| Compound | Space group | Case | Functional | Surface energy [J/m2] |
|---|---|---|---|---|
| Sr<sub>3</sub>RuO<sub>5</sub>(100) slab | #127 | - | DFT (r2SCAN) | 0.90 |
| FeSbSe | P21/c | (100) surface, no spin | r2SCAN+rVV10 | 1.32 |